First-principles data

At the rVV10 level, In2B3N3P2 in Cm (at 5 GPa) shows a harmonic average of the effective mass of holes over crystal directions of 0.647 m0. At the GLLB-SC level, GaAlN2 in P3m1 (+2.4% biaxial strain in the (0001) plane, other dimensions held) shows a harmonic average of the effective mass of holes over crystal directions of 0.573 m0.